amorphous Co–Ta–B (72 at.% Co, 10 at.% Ta and 18 at.% B) / DFT (r2SCAN) (remark: a learned potential made the glass) / density (d) 9.827 g/cm^3 / ⟨CN⟩ 12.2 / mean bond length ⟨d⟩ 2.462 angstrom / formation energy E$_f$ 0.0113 eV atom⁻¹